tetragonal Gd2SbO4Br (space group P4/mmm, No. 123) by r2SCAN+rVV10 => density 6.87 g cm⁻³, energy above the convex hull of competing phases 375 meV atom⁻¹, atomization energy per atom 5.55 eV atom⁻¹
orthorhombic K2TeSe2 (space group Cmc21, No. 36) by r2SCAN+rVV10 => ΔH_f -0.98 eV atom⁻¹
rhombohedral ordered In0.2Ga0.4Al0.4Sb (space group R3m, No. 160) by r2SCAN+rVV10 => volume 30.0 Å^3/atom
tetragonal CdAu2Nb5 (space group P4/mmm, No. 123) by r²SCAN => volume 18.2 Å^3/atom